Computed values

butanal adsorbed on bare θ-TaN(0001), ending in Ta (coverage 1.12 per nm², intact) was studied in vdW-DF2 (remark: the surface is metastable, as it has a lower form), where its d_min(O_ads-Ta_surf) equals 2.14 Å.